DFT results

crystal & space group & system & functional & remark & result \\
\hline
single Ga atom on freestanding pristine monolayer 1H-MoS$_2$ & - & - & RPBE on r2SCAN+rVV10 geometries & the same calculation in r2SCAN+rVV10 missed its lab check & binding energy (at its deepest site, against the free atom, positive if bound) 0.76 eV; energy relative to the free atom (at the transition state for passing through) 4.65 eV \\
amorphous SiO$_2$ with 4.1×10¹⁴ OH/cm² & - & full inhibitor layer of p-toluidine (bound by toluidine + OH* → C7H8N* + H2O), supercell area 1.45 nm², surface density 3.4 molecules per nm² & ωB97M-V//r2SCAN+rVV10 & r2SCAN+rVV10 missed its lab check on layers' densities and losses; one patch of a glass that a learned potential made; the full layer is unfavourable at 200 °C and 100 Pa; the slab has a lower form; this layer may not form & mean reaction energy per molecule 0.01 eV; reaction energy of putting back the most weakly held molecule -0.09 eV \\
P substituting on the Si site at the (211) twin interface in C11b-type WSi$_2$ & - & one solute per 0.85 nm² of boundary area & PBEsol & not checked against measurements & segregation energy from a substitutional site in bulk WSi2 (negative if bound) (most stable site) -0.53 eV \\
gas-phase ligand exchange Rh(acac)(cod) + AlH3 → RhH(cod) + AlH2(acac) & - & acac: acetylacetonate, cod: 1,5-cyclooctadiene & PBE0-D3(BJ)//ωB97X-D3(BJ) & not checked against measurements; a lower saddle may exist & transition-state enthalpy at 298 K (relative to the separated reactants, singlet path, step 2 of 2) -129.7 kJ/mol \\
Pca2_1 Hf$_{0.5}$Zr$_{0.5}$O$_2$ (100) slab in vacuum (6 cation layers) & - & polar axis c, Hf and Zr in alternate planes, 1×2 cell, bare, doped with 2 Gd for Hf and 1 O vacancy per 51 Å² cell, dopants in the second cation layer at the face with the lower vacuum level before doping & r2SCAN+rVV10 & this method missed its lab check; the doped film is only metastable; the doped film is only metastable with the dopants in the middle & segregation energy from the film's middle (negative if favorable) -0.078 eV per Gd \\
amorphous phase of In-Ga-Zn-O with 2:1:1 cation stoichiometry & - & O atom (of a hydroxyl; neighbours Zn at 2.04 Å (which has 4 O), In at 2.14 Å (6 O), Ga at 2.18 Å (5 O); H at 1.022 Å; 1.02 Å from the defect) at interstitial H (charge +1; as a hydroxyl; nearest metals Zn at 2.4 Å, Ga at 2.5 Å, In at 2.6 Å, In at 2.7 Å and In at 2.7 Å) & HSE06 on r2SCAN geometries & such values missed their lab check; a learned potential made the glass & quadrupole coupling C_Q of ¹⁷O -2.94 MHz; field-gradient asymmetry η 0.30 \\
CaSi$_2$ & R-3m & vacancy-mediated Si self-diffusion jump, Si(6c) → Si(6c) jump between equivalent sites, d = 2.38 Å, fractional displacement (-0.33, 0.33, 0.03), site with nearest neighbor Si at 2.38 Å & RPBE & not checked against measurements & energy barrier 0.27 eV \\
rhombohedral LaAlO3 & R-3c & F on O's site next to interstitial H, in its lowest form at each charge & HSE06 & rough, as the host's stress is far from linear; the pair may not be bound; it may have changed its form; not checked against measurements & transition level above the valence band top at -1% strain under uniaxial stress along [100] in the most favourable orientation (+2/0) 3.783 eV; transition level above the valence band top at +1% strain under uniaxial stress along [100] in the most favourable orientation (+2/0) 3.748 eV \\
3C-SiC (F-43m) containing 3.0×10²¹ cm⁻³ of substitutional N_C (6.25% of the C sublattice) & - & periodically doped with neutral impurities, r2SCAN cell parameters from before doping, excluding SOC & HSE06 on r2SCAN geometries & this method missed its lab check & theoretical change in the band gap on doping (between the host-like band edges) -0.039 eV \\
amorphous indium-zinc oxide (1:3 In:Zn) & - & In atom (bonded to 5 O; to 6 O without the defect; 2.62 Å from the defect) at an O vacancy holding two H (charge +2; as one H on metal and a hydroxyl; the missing O was bonded to 2 In and 2 Zn; nearest metals Zn at 1.8 Å, Zn at 2.3 Å, In at 2.5 Å, In at 2.6 Å and Zn at 2.8 Å) & r2SCAN & not checked against measurements; a learned potential made the glass; without the cell's charged background, about 0.2 eV higher per unit of positive charge; with the core hole its sign may differ & initial-state In 1s binding-energy shift (relative to its element's mean in the defect-free film) -0.23 eV; initial-state In 1s binding-energy shift (relative to the same atom without the defect) 0.16 eV \\
atomic O adsorbed on Mo/N-terminated β-Mo2N(001) & - & - & optB88-vdW//rev-vdW-DF2 & the same calculation in rev-vdW-DF2 missed its lab check & formation energy (against H2O(g) and H2(g)) -1.00 eV \\
a 2-atom Mo cluster on bare tetragonal W2N(001), of the β-Mo2N type & - & lowest flat-lying form & PBEsol & the surface is metastable, as it has a lower form & shortest Mo-Mo distance within the cluster 2.28 Å; shortest distance to a surface N atom 2.09 Å; net Bader charge on the cluster 0.15 e; net Hirshfeld spin moment on the cluster 0.4 μB; adhesion energy against the free cluster frozen in this shape (positive if bound) 7.40 eV \\
amorphous phase of In-Ga-Zn-O with 1:3:6 cation stoichiometry & - & O atom (bonded to 3 Ga and 1 Zn at 1.83 to 2.11 Å), defect-free quenched configuration #2 & LAK on r2SCAN geometries & such values missed their lab check; a learned potential made the glass & quadrupole coupling C_Q of ¹⁷O 2.59 MHz \\
cyclo[CCHCHCHCH]* to CHCHCHCCH* over Al-terminated RuAl(100) & - & - & harmonic transition-state theory on rev-vdW-DF2 & this method missed its lab check on barriers & log10 of the forward rate constant in s⁻¹ (200 °C) -6.2; log10 of the forward rate constant in s⁻¹ (300 °C) -2.8; log10 of the forward rate constant in s⁻¹ (400 °C) -0.4; log10 of the backward rate constant in s⁻¹ (300 °C) 3.9 \\
V_Si near the interface of Si$_{0.75}$Ge$_{0.25}$ grown pseudomorphically on Si(001) & - & d = 2.0 Å into Si from interface 1, 4 bonded Si neighbours & HSE06 & one site in one model & net spin moment (charge state -2) 0.00 μB; shortest distance across the vacancy, Si-Si (charge state -2) 2.57 Å \\
GaInZnO$_4$ & R3m & yttrium at the zinc position, dopant-favourable growth limit, (Δμ_Y, Δμ_Zn) = (-5.2, -0.21) eV with respect to the elements & r2SCAN with HSE06 band edges + a hydrogenic model with r2SCAN's band mass & not checked against measurements & formation energy with Fermi level at valence band top (charge 0) 0.98 eV \\
β-Si3N4(0001) with 6.0 NH2 and 6.0 NH per nm² & - & band of the antisymmetric N-H stretch of weakly hydrogen-bonded NH2 bonded to Si (the higher in wavenumber of 2 such; one mode per cell) at the reacting site after the step Mo(CO)6 → Mo(CO)5* + CO, 1.5 nm² cell & rev-vdW-DF2 & not checked against measurements; the product may have lower forms & infrared intensity (per cell, field normal to the surface) 15 km/mol \\
Ru(0001) with one fcc-bound H atom per top-layer Ru atom & - & C atom (in C2H5O; bonded to 2 H, O and C) of reacted MeCHO (turned into C2H5O (with H from the slab, on Ru)), 0.99 nm⁻² coverage & RPBE ΔSCF on r2SCAN+rVV10 geometries & not checked against measurements; other products may be lower & core-level C 1s binding-energy shift (relative to C bonded to H, O and C in gaseous MeCHO, after adding the adsorbate-free surface's work function) -2.99 eV \\
NO_ads → N_ads + O_ads on NbSi$_2$(10-12), Si-terminated & - & - & harmonic transition-state theory on r2SCAN+rVV10//rev-vdW-DF2 & the same calculation in rev-vdW-DF2 missed its lab check on barriers; the surface itself rearranges & log10 of the forward rate constant in s⁻¹ (200 °C) 9.0; log10 of the forward rate constant in s⁻¹ (300 °C) 9.8; log10 of the forward rate constant in s⁻¹ (400 °C) 10.3; log10 of the backward rate constant in s⁻¹ (300 °C, per site at unit coverages) -19.9 \\
AlN & - & germanium at the nitrogen position, charge +2, spin 3/2, about C3v symmetry, nucleus: Al with 3 N at 1.84 Å and 1 Ge at 2.40 Å, 2.4 Å from the atom with the most spin, mean of 3 alike & PBEsol on HSE06 geometries & the isotropic part lacks core polarization & isotropic ²⁷Al hyperfine coupling a 17.5 MHz; axial ²⁷Al hyperfine coupling b (A∥ = a + 2b) 6.33 MHz \\
reaction Si3H8* → SiH3SiH2* + SiH3* on Si-terminated C54-TiSi2(111) precovered with 10.3 Cl per nm² & - & surface cell area 1.36 nm² & rev-vdW-DF2 & this method missed its lab check on clean surfaces' barriers; the surface itself rearranges; the layer rearranges into a higher form than its reference, and a lower one may exist; the layer rearranges into a lower form than its reference; the layer has a lower arrangement that the search missed; the saddle has no imaginary mode on a rigid slab; counts from the reactant's rearranged layer; the top may be too high, as its layer is in a higher form than the reactant's; may include a further rebuilding of the surface & reverse activation barrier from the separately adsorbed products 2.03 eV \\
decomposition of adsorbed BH$_2$OH to adsorbed BH$_2$ and adsorbed OH on the Mo(110) surface & - & - & r2SCAN+rVV10//rev-vdW-DF2 & not checked against measurements & reaction energy (each species adsorbed separately) -0.38 eV \\
protolytic elimination of HI from SiH$_2$I$_2$ + CH$_3$OH to form SiH$_2$IOCH$_3$ in the gas phase & - & - & ωB97M-V//ωB97X-D3(BJ) & - & Eckart tunneling factor at the highest transition state (100 °C) 1; Eckart tunneling factor at the highest transition state (200 °C) 1; Eckart tunneling factor at the highest transition state (300 °C) 1; Eckart tunneling factor at the highest transition state (400 °C) 1 \\
intermediate of the gas-phase reaction Hf(CH3O)3Cp + HOSiH2OSiH2OH → Hf(OSiH2OSiH2OH)(CH3O)2Cp + CH3OH & - & singlet, whose only reacting bonds are the old Hf-O and the old H-O and the new Hf-O and the new H-O, off the path; path: direct proton transfer from the second OH; second reactant: a molecular model of a pair of neighbouring silanols; surface modeled: silica & ωB97X-D3(BJ) & - & Hf-O distance (bond that the reaction breaks) 2.38 Å; Hf-O Mayer bond order (bond that the reaction breaks) 0.31; H-O distance (shorter bond that the reaction breaks) 0.99 Å; H-O Mayer bond order (shorter bond that the reaction breaks) 0.82; H-O distance (longer bond that the reaction breaks) 2.17 Å; H-O Mayer bond order (longer bond that the reaction breaks) 0.00 \\